Calculations on an ultrathin sheet of tin disulfide (SnS$_2$) (+2.4% biaxial strain in its plane) with PET-OMAD-S (machine-learned potential) (remark: without LO-TO splitting) yield a highest Γ-point phonon frequency of 334 1/cm.
With DFT-PBEsol, we obtain for HfFeRhAl in F$\bar{4}$3m a lowest optical-branch frequency at the BZ center (negative for an imaginary mode) of 196.8 1/cm.
With DFT (LDA), we obtain for ordered Hf$_{0.25}$Ti$_{0.75}$Ge in Pmmm a N(E) within ~0.2 eV of E$_F$ of 0.540 states/eV per atom.
Calculations on FeMn$_3$Ni$_3$ in R3m (+1.6% uniaxial strain along [0001], other dimensions held) with DFT (r2SCAN) yield a mean distance to the closest neighbouring atom of 2.405 Å, a min. Fe–1NN distance of 2.364 Å and a longest Fe–X distance (X = first-shell neighbor) of 2.526 Å.